Simulation summary

CsAgF5 in No. 71
functional: r2SCAN
hole mass (along a): 0.043 m_e
hole mass (along c): 20 m_e
hole mass (along b): 36 m_e

TlTaS4 in No. 15
functional: r2SCAN+rVV10
hole mass (at 3° from the normal to the ab plane): 0.91 m_e
hole mass (at 3° from a): 1.1 m_e
hole mass (along b): 1.8 m_e